Ge₂Si [Imm2, no. 44] (-4.5% uniaxial strain along [001], other dimensions held) was studied in r2SCAN meta-GGA, where its strain energy Es equals 20.66 meV atom⁻¹ and its stress along the uniaxial loading direction (positive for tension) equals -6.690 GPa.